a single Ir adatom at a B step (with a triangular microfacet), with Ru in every second site of its edge, of Ir(111)
functional: transition-state theory on r2SCAN+rVV10 with PBEsol's prefactor
remark: this method missed its lab check on barriers; the slab's magnetism may be an artefact; the added element's arrangement is assumed; the prefactor is assumed, and may be tenfold off
exchange rate per path for step descent at 25 °C: 730000 s⁻¹
exchange rate per path for step descent at 100 °C: 1.5e+07 s⁻¹
exchange rate per path for step descent at 250 °C: 4.6e+08 s⁻¹
exchange rate per path for step descent at 400 °C: 3.1e+09 s⁻¹

single tungsten adatom at a close-packed step of Ag(100)
functional: transition-state theory on PBEsol with r2SCAN+rVV10's prefactor
remark: the same calculation in r2SCAN+rVV10 missed its lab check on barriers; the adatom is metastable, as it's lower once it enters or rearranges the surface; the prefactor is assumed, and may be tenfold off
exchange rate per path for step descent at 25 °C: 2e+07 s⁻¹
exchange rate per path for step descent at 100 °C: 2.1e+08 s⁻¹
exchange rate per path for step descent at 250 °C: 3e+09 s⁻¹
exchange rate per path for step descent at 400 °C: 1.3e+10 s⁻¹

a single Cu adatom at a B step (with a triangular microfacet), with Mn in every second site of its edge, of Cu(111)
functional: transition-state theory on PBEsol
remark: the same calculation in r2SCAN+rVV10 missed its lab check on barriers; the added element's arrangement is assumed; the prefactor is assumed, and may be tenfold off; only a scale, as the barrier is under 3 kT
exchange rate per path for step descent at 250 °C: 1.6e+11 s⁻¹
exchange rate per path for step descent at 400 °C: 2.8e+11 s⁻¹

single Rh adatom at a B-type step on Rh(111) with 50% In in the edge row, at every other site
functional: transition-state theory on r2SCAN+rVV10 with PBEsol's prefactor
remark: this method missed its lab check on barriers; the adatom is metastable, as it's lower once it enters or rearranges the surface; the slab's magnetism may be an artefact; the added element's arrangement is assumed; the prefactor is assumed, and may be tenfold off
exchange rate per path for step descent at 25 °C: 2.8e+08 s⁻¹
exchange rate per path for step descent at 100 °C: 1.7e+09 s⁻¹
exchange rate per path for step descent at 250 °C: 1.3e+10 s⁻¹
exchange rate per path for step descent at 400 °C: 4.1e+10 s⁻¹

a single W adatom at a close-packed step of W(110)
functional: transition-state theory on r2SCAN+rVV10
remark: this method missed its lab check on barriers; the slab's magnetism may be an artefact; the prefactor is assumed, and may be tenfold off
exchange rate per path for step descent at 25 °C: 7.3e-11 s⁻¹
exchange rate per path for step descent at 100 °C: 2.2e-06 s⁻¹
exchange rate per path for step descent at 250 °C: 0.29 s⁻¹
exchange rate per path for step descent at 400 °C: 200 s⁻¹

single Mo adatom at a square-microfacet (A-type) step on the Co(0001) surface
functional: transition-state theory on r2SCAN+rVV10 with RPBE's prefactor
remark: this method missed its lab check on barriers; functionals disagree on its spin; the prefactor is assumed, and may be tenfold off; only a scale, as the barrier is under 3 kT
exchange rate per path for step descent at 250 °C: 1.8e+11 s⁻¹
exchange rate per path for step descent at 400 °C: 3.4e+11 s⁻¹

one adsorbed ruthenium atom at a step with a triangular microfacet (B type) on the (111) surface of nickel
functional: transition-state theory on RPBE
remark: the same calculation in r2SCAN+rVV10 missed its lab check on barriers; the adatom is metastable, as it's lower once it enters or rearranges the surface; the prefactor is assumed, and may be tenfold off; only a scale, as the barrier is under 3 kT
exchange rate per path for step descent at 25 °C: 1.9e+12 s⁻¹
exchange rate per path for step descent at 100 °C: 1.9e+12 s⁻¹
exchange rate per path for step descent at 250 °C: 2e+12 s⁻¹
exchange rate per path for step descent at 400 °C: 2e+12 s⁻¹

Mo self-adatom at a close-packed step on Mo(110), Cu impurities filling alternate edge positions
functional: transition-state theory on r2SCAN+rVV10
remark: this method missed its lab check on barriers; the adatom is metastable, as it's lower once it enters or rearranges the surface; the slab's magnetism may be an artefact; the added element's arrangement is assumed; the prefactor is assumed, and may be tenfold off
exchange rate per path for step descent at 25 °C: 8.5e+07 s⁻¹
exchange rate per path for step descent at 100 °C: 6.4e+08 s⁻¹
exchange rate per path for step descent at 250 °C: 6.4e+09 s⁻¹
exchange rate per path for step descent at 400 °C: 2.3e+10 s⁻¹